{"compound": "Na₂ScAsSe₂S₂", "space_group": "No. 10", "method": "HSE", "average distance from the As site to its 6 nearest neighbors [angstrom]": 2.629}